Simulation summary

With EV93, we obtain for Al at the Ni position (AlNi) (site 1 of 2) in Zr2Ni2P3 [No. 2] (1 of 8 replaced) a density of states N(E) averaged over approximately E_F ± 0.4 eV of 0.413 states/eV per atom.

With DFT-r2SCAN, we obtain for KHSeO3 [P-1] a ΔE_f of -1.3 eV per atom. In the lab, KHSeO3 (phase not stated) shows a formation enthalpy of -773.49 kJ/mol (polycrystal, 298.15 K, solution calorimetry).

Calculations on neutral antisite Cd on the Zn sublattice (CdZn) (site 3 of 5) in CdZn5SeTe5 [No. 8] (36-atom supercell) with revPBE0 yield a computed widest gap in the density of states around E_F of 2.536 eV and a computed gap between the highest occupied and lowest unoccupied levels of 2.536 eV.

With optB88-vdW, we obtain for La4Ni3Sb8 [No. 42] a density of states N(E) averaged over approximately E_F ± 0.4 eV of 0.557 states/eV per atom.

With MS-PBEl, we obtain for ScCu3Ag2 [No. 160] (remark: doubtful: it includes the strain energy of another functional's geometry) an energy relative to the composition-weighted average of ScCu5 and ScAg5 in their F-43m forms of -26.43 meV/atom.

Calculations on Ba2Au6Tl3In3 [No. 6] with DFT-HSE06 yield a mean atomic volume of 25 Å³/atom.

With DFT-HSE06, we obtain for MgIrZn2 [I4/mmm] a computed bandgap energy of 0.0 eV.

With PET-MAD-S 1.6 (machine-learned potential), we obtain for Pb3S2Se [No. 11] (remark: without LO-TO splitting) an ω_max(Γ) of 217 1/cm.

Calculations on Br at the Te position (BrTe) (site 4 of 5) in MgCdZn3Te5 [No. 44] (x_Br = 20%) with r2SCAN-L yield a computed widest gap in the density of states around E_F of 1.167 eV and a computed gap between the highest occupied and lowest unoccupied levels of 0.000 eV.

Calculations on a neutral Rh vacancy (VRh) (5-fold site) in SrRh6Ge3Si [No. 187] (33-atom cell, chemical potentials of the pure elements) with SevenNet-l3i5 (machine-learned potential) yield an energy of formation of 1.4 eV.

Calculations on neutral antisite Ta on the Mo sublattice (TaMo) in Ta7Mo [No. 2] (32-atom host supercell, Ta-rich regime) with DFT-r2SCAN yield an energy of formation of 0.1 eV.

Calculations on the DyAl (110) surface [No. 221] (t_film = 5.0 Å) with PBEsol+SOC yield a work function of 3.0 eV.